{"formula": "GaAlTe3 (010) surface", "sg": "Cc", "case": "film 6.3 angstroms in thickness", "xc": "DFT-PBEsol", "ionization energy [eV]": 4.98}
{"formula": "Ge3Si2C", "sg": "P3m1", "case": "(11-20) surface, 9.2 Å film", "xc": "DFT-HSE06", "ionization energy [eV]": 4.65}
{"formula": "BiSbTe3", "sg": "R3m", "case": "two-dimensional (2D) nanosheet, 1L", "xc": "PBEsol+D3", "ionization energy [eV]": 5.15}
{"formula": "AuGaTe3", "sg": "P-1", "case": "(010) surface, 12.8 Å film", "xc": "DFT-PBEsol", "ionization energy [eV]": 4.61}
{"formula": "Rb2AgBiCl6 (rubidium silver bismuth chloride)", "sg": "I4/m", "case": "(100)-oriented surface, film 7.3 angstroms in thickness", "xc": "SG4", "ionization energy [eV]": 6.21}
{"formula": "Pb2CdS2Se (010) surface", "sg": "P1", "case": "film 8.4 angstroms in thickness", "xc": "DFT-PBEsol", "ionization energy [eV]": 4.79}
{"formula": "BaSbSe2F", "sg": "P21/c", "case": "two-dimensional (2D) nanosheet, 1L", "xc": "HSE12+SOC", "ionization energy [eV]": 6.16}
{"formula": "Zn6S5Te", "sg": "C2", "case": "(100) surface, 5.8 Å film", "xc": "HISS", "ionization energy [eV]": 6.46}